DFT results

| Compound | Symmetry | Case | Functional | Remark | Valence band maximum below the vacuum level [eV] |
|---|---|---|---|---|---|
| AgBr₂I | C2/m | (100)-oriented surface, film thickness 14.7 Å | PBEsol+D3(BJ) | - | 5.6 |
| GaHgITe | - | Zn_Ga in a sheet, 1/9 substitution | HSE06 | doubtful | 5.7 |
| Ag2GaBO4 | I-4 | (100) surface, 7.3 Å film | PBEsol | - | 5.6 |
| InKSe | Cmcm | (001)-oriented surface, film thickness 13.0 Å | PBEsol | - | 3.5 |
| ZnAs2 | P43212 | (001) surface, 9.7 Å film | SCAN+rVV10 | - | 4.9 |
| O₂RbSc | I-42d | (110)-oriented surface, film thickness 4.2 Å | PBEsol | - | 4.3 |
| S₄Se₂Sn₃ | - | V_Sn[0] in a sheet, simulation box of 36 atoms | r2SCAN | doubtful | 6.2 |
| AlAs₃Ga₄Sb₂ | R3m | (11-20)-oriented surface, film thickness 8.3 Å | HSE06 | - | 5.2 |